trigonal BrPSn (space group P3m1)
functional: rVV10
frequency of the lowest Γ-point optical mode (negative values denote imaginary frequencies): 28.19 cm^-1

trigonal LaO3Sc (space group P3m1)
functional: DFT (PBEsol)
frequency of the lowest Γ-point optical mode (negative values denote imaginary frequencies): 139.3 cm^-1

monoclinic CdO4Zn3 (space group Cm)
functional: MACE-MPA-0 (machine-learned potential)
frequency of the lowest Γ-point optical mode (negative values denote imaginary frequencies): 63.04 cm^-1

orthorhombic HfN4Ti2Zr (space group Pmmm)
functional: SevenNet-l3i5 (machine-learned potential)
frequency of the lowest Γ-point optical mode (negative values denote imaginary frequencies): 125.4 cm^-1

rhombohedral In2SeTe (space group R3m)
functional: PBE+D3(BJ)
frequency of the lowest Γ-point optical mode (negative values denote imaginary frequencies): 35.28 cm^-1

trigonal Al2AsP (space group P3m1)
functional: DFT-LDA
frequency of the lowest Γ-point optical mode (negative values denote imaginary frequencies): 50.55 cm^-1
mean clamped-ion dielectric constant: 8.865

beta-Sn (space group I41/amd), +1% biaxial strain in the (001) plane
functional: PW91
frequency of the lowest Γ-point optical mode (negative values denote imaginary frequencies): 36.24 cm^-1

orthorhombic GaPd2Sb (space group Pmn2_1)
functional: PET-MAD-S 1.6 (machine-learned potential)
frequency of the lowest Γ-point optical mode (negative values denote imaginary frequencies): 72.93 cm^-1

trigonal Al2As6Ga3In (space group P31m), ε_biax = +1.6% in the (0001) plane
functional: DFT (PBEsol)
frequency of the lowest Γ-point optical mode (negative values denote imaginary frequencies): 52.78 cm^-1

Ti (space group P6/mmm)
functional: GFN1-xTB (tight binding)
frequency of the lowest Γ-point optical mode (negative values denote imaginary frequencies): -48.76 cm^-1

Na3Cl2Br (space group I4/mmm)
functional: PW91
frequency of the lowest Γ-point optical mode (negative values denote imaginary frequencies): 35.61 cm^-1

monoclinic LaO8Ta2Y (space group C2)
functional: SevenNet-0 (machine-learned potential)
frequency of the lowest Γ-point optical mode (negative values denote imaginary frequencies): 97.01 cm^-1

Li4AuCuSb2 (space group R3m), +3% biaxial strain in the (0001) plane, other dimensions held
functional: DFT (PBEsol)
frequency of the lowest Γ-point optical mode (negative values denote imaginary frequencies): 34.42 cm^-1

orthorhombic AlGaPt8Y2 (space group Cmmm)
functional: PET-OMat-S (machine-learned potential)
frequency of the lowest Γ-point optical mode (negative values denote imaginary frequencies): 27.17 cm^-1

YRh3C (space group Pm-3m)
functional: r²SCAN+D3(BJ)
frequency of the lowest Γ-point optical mode (negative values denote imaginary frequencies): 106.5 cm^-1

WN (space group P63mc), -3.6% biaxial strain in the (0001) plane, other dimensions held
functional: DFT (PBE)
frequency of the lowest Γ-point optical mode (negative values denote imaginary frequencies): 64.70 cm^-1

LiMgF3 (space group Cmcm)
functional: PET-MAD-S 1.6 (machine-learned potential)
frequency of the lowest Γ-point optical mode (negative values denote imaginary frequencies): -124.4 cm^-1

spinel Y2CdS4 (space group Fd-3m), -3% biaxial strain in the (001) plane
functional: DFT (PBEsol)
frequency of the lowest Γ-point optical mode (negative values denote imaginary frequencies): 45.32 cm^-1

SrBiCuS3 (space group Cmcm)
functional: BLYP
frequency of the lowest Γ-point optical mode (negative values denote imaginary frequencies): 35.57 cm^-1

O2Ti-II (space group Pbcn)
functional: r2SCAN meta-GGA
frequency of the lowest Γ-point optical mode (negative values denote imaginary frequencies): 154.7 cm^-1

orthorhombic TaW (space group Cmme)
functional: DFT (PBE)
frequency of the lowest Γ-point optical mode (negative values denote imaginary frequencies): 89.66 cm^-1

Si3P4 (space group I-43d)
functional: PET-OMAD-S (machine-learned potential)
frequency of the lowest Γ-point optical mode (negative values denote imaginary frequencies): 101.7 cm^-1

hexagonal NiTe, ε_biax = -0.5% in the (0001) plane
functional: PW91
frequency of the lowest Γ-point optical mode (negative values denote imaginary frequencies): 128.3 cm^-1

cubic CoNi2 (space group Fm-3m)
functional: SevenNet-0 (machine-learned potential)
frequency of the lowest Γ-point optical mode (negative values denote imaginary frequencies): 179.3 cm^-1